- TiMnFe₄ [F-43m]: r²SCAN formation energy -0.12 eV per atom
- BaU₂O₆ [Pbcn]: r2SCAN+U largest atomic magnetic moment 0.82 μB, saturation magnetic polarisation Js 0.00 T, energy of the lowest non-ferromagnetic order relative to the ferromagnetic state -4 meV per magnetic atom
- Mn₂AlC [P6₃/mmc], double counting: fixed, bands: r2scan, kelvin: 600: r2SCAN+DMFT at 600 K with a fixed double counting, paramagnetic paramagnetic DMFT band gap 0.0 eV, local magnetic moment at long times in dynamical mean-field theory 1.23 μB, instantaneous local moment from dynamical mean-field theory 2.24 μB
- BaMo₂O₆ [C2/c]: r2SCAN+rVV10 formation energy -2.54 eV per atom
- SmAgUO₅ [P2₁/c]: r²SCAN formation energy -2.90 eV per atom
- Tl₂Hg₃Te₄ [P2₁]: r2SCAN+rVV10 density 8.70 g/cm^3, cohesive energy (E_coh) 2.08 eV per atom
- Cs₂Fe₂HfO₃(PO₄)₂ [R32]: HSE formation energy -2.43 eV per atom
- Ti₅In₉Ge₆ [P2₁]: r²SCAN density 6.53 g/cm^3, cohesive energy (E_coh) 3.71 eV per atom, electronic density of states at the Fermi level N(EF) 0.335 per eV per atom
- NiIr7 [Fm-3m]: r²SCAN net magnetic moment μ 0.32 Bohr magnetons per atom
- Lu2ZnO4 [Pnma]: r²SCAN mean atomic volume 13.8 Å³/atom
- Hf₃Ti₂Co₂Pd₁₃ [P4/mmm]: r²SCAN rigidity modulus 95 GPa, Young's modulus (Y) 244 GPa
- RuSb₂O₆(211) surface [P4₂/mnm]: r²SCAN ionization energy 5.42 eV
- As2TeSeS [P21/c], (010) surface: r2SCAN+rVV10 surface formation energy 0.17 J/m^2
- ZnAs2 [P21/c], no spin: r2SCAN+rVV10 theoretical min. direct gap 0.50 eV [experimental value: ZnAs2 (P21/c): band gap = 0.92 eV]
- TbTiVN₄ [P2₁2₁2₁]: r²SCAN density 5.80 g/cm^3, E_hull (compound itself excluded from the hull) 121 meV per atom
- CuMgOF2 [Pnnm]: r²SCAN formation energy -2.46 eV per atom